W_Ga + H near the interface of amorphous HfO$_{2}$ on amorphous InGa$_{3}$Zn$_{2}$O$_{8}$, distance from interface 1 into the amorphous InGa$_{3}$Zn$_{2}$O$_{8}$: 4.0 Å by r2SCAN (remark: one site in one model; includes a wider rearrangement of the stack; not checked against measurements) → E$_{b}$ (positive if bound) vs. interstitial H 4.9 Å into amorphous InGa$_{3}$Zn$_{2}$O$_{8}$, E$_{F}$ at the valence band maximum of amorphous InGa$_{3}$Zn$_{2}$O$_{8}$ 0.25 eV, E$_{b}$ (positive if bound) vs. interstitial H 4.9 Å into amorphous InGa$_{3}$Zn$_{2}$O$_{8}$, E$_{F}$ at mid-gap of amorphous InGa$_{3}$Zn$_{2}$O$_{8}$ 0.25 eV, H dissociation energy to interstitial H 4.9 Å into a-InGa$_{3}$Zn$_{2}$O$_{8}$, E$_{F}$ at the CBM of a-InGa$_{3}$Zn$_{2}$O$_{8}$ 0.25 eV